{"compound": "AuCuIn2Bi4", "space_group": "#156", "system": "(0001)-plane biaxial strain: -0.5%", "method": "DFT-r2SCAN", "out-of-plane strain normal to (0001) [%]": 0.613}
{"compound": "HfV3O6", "space_group": "#148", "system": "(0001)-plane biaxial strain: -1.6%", "method": "DFT-HSE06", "out-of-plane strain normal to (0001) [%]": 1.239}
{"compound": "CrMoCN", "space_group": "P3m1", "system": "-2% biaxial strain in the (0001) plane", "method": "DFT-PBEsol", "out-of-plane strain normal to (0001) [%]": 1.010}
{"compound": "CaCdPH", "space_group": "#186", "system": "(0001)-plane biaxial strain: +2%", "method": "DFT-HSE06", "out-of-plane strain normal to (0001) [%]": -1.638}
{"compound": "LaY2B6", "space_group": "#166", "system": "(0001)-plane biaxial strain: +1%", "method": "DFT-r2SCAN", "out-of-plane strain normal to (0001) [%]": -0.700}
{"compound": "Mn3Cr5Fe3Si5", "space_group": "#160", "system": "(0001)-plane biaxial strain: -1.5%", "method": "DFT-r2SCAN", "remark": "doubtful", "out-of-plane strain normal to (0001) [%]": -0.581}
{"compound": "Hg3Zn5S5Se3", "space_group": "P3m1", "system": "+0.5% biaxial strain in the (0001) plane", "method": "DFT-r2SCAN", "out-of-plane strain normal to (0001) [%]": -0.355}
{"compound": "Sr3MnN3", "space_group": "#176", "system": "(0001)-plane biaxial strain: +0.5%", "method": "DFT-r2SCAN", "out-of-plane strain normal to (0001) [%]": -0.313}
{"compound": "Gd2CN2O2", "space_group": "#164", "system": "(0001)-plane biaxial strain: -1.6%", "method": "DFT-PBEsol", "out-of-plane strain normal to (0001) [%]": 1.261}
{"compound": "Hf6PtSn", "space_group": "P-3", "system": "+4.5% biaxial strain in the (0001) plane", "method": "DFT-r2SCAN", "out-of-plane strain normal to (0001) [%]": -3.611}
{"compound": "V2Pt3S4Se6", "space_group": "P3m1", "system": "-0.75% biaxial strain in the (0001) plane", "method": "r2SCAN+D3(BJ)", "out-of-plane strain normal to (0001) [%]": 1.425}
{"compound": "Sn6Ge5Si", "space_group": "#156", "system": "(0001)-plane biaxial strain: -2.4%", "method": "DFT-r2SCAN", "out-of-plane strain normal to (0001) [%]": 1.169}
{"compound": "ordered W0.5Mo0.5S0.25Se1.75", "space_group": "#156", "system": "(0001)-plane biaxial strain: +0.5%", "method": "r2SCAN+rVV10", "out-of-plane strain normal to (0001) [%]": -0.229}
{"compound": "Rb2CaSe2O8", "space_group": "R-3m", "system": "-0.75% biaxial strain in the (0001) plane", "method": "DFT-HSE06", "out-of-plane strain normal to (0001) [%]": 0.478}
{"compound": "TaSn3S8", "space_group": "#164", "system": "(0001)-plane biaxial strain: -0.5%", "method": "r2SCAN+D3(BJ)", "out-of-plane strain normal to (0001) [%]": 0.285}
{"compound": "SnSiTe3", "space_group": "#162", "system": "(0001)-plane biaxial strain: -1.5%", "method": "r2SCAN+rVV10", "out-of-plane strain normal to (0001) [%]": 1.328}
{"compound": "Al6GaP4As3", "space_group": "#160", "system": "(0001)-plane biaxial strain: +0.8%", "method": "DFT-HSE06", "out-of-plane strain normal to (0001) [%]": -0.399}
{"compound": "D019 Ti3Sn", "space_group": "#194", "system": "(0001)-plane biaxial strain: -1%", "method": "DFT-r2SCAN", "out-of-plane strain normal to (0001) [%]": 0.604}
{"compound": "Li14P2N6O3", "space_group": "P-3", "system": "-2.4% biaxial strain in the (0001) plane", "method": "DFT-r2SCAN", "out-of-plane strain normal to (0001) [%]": 1.411}
{"compound": "Zn3InAlSe6", "space_group": "#146", "system": "(0001)-plane biaxial strain: +1.5%", "method": "DFT-HSE06", "out-of-plane strain normal to (0001) [%]": -0.667}
{"compound": "Sc3RuCoGa4", "space_group": "#174", "system": "(0001)-plane biaxial strain: -1.6%", "method": "DFT-r2SCAN", "out-of-plane strain normal to (0001) [%]": 1.951}
{"compound": "Cd5ZnSSe5", "space_group": "#156", "system": "(0001)-plane biaxial strain: -3%", "method": "DFT-HSE06", "out-of-plane strain normal to (0001) [%]": 2.422}
{"compound": "In3NP2", "space_group": "#156", "system": "(0001)-plane biaxial strain: -1.6%", "method": "DFT-r2SCAN", "out-of-plane strain normal to (0001) [%]": 0.942}
{"compound": "In2AlN2As", "space_group": "P3m1", "system": "-1% biaxial strain in the (0001) plane", "method": "DFT-r2SCAN", "out-of-plane strain normal to (0001) [%]": 0.788}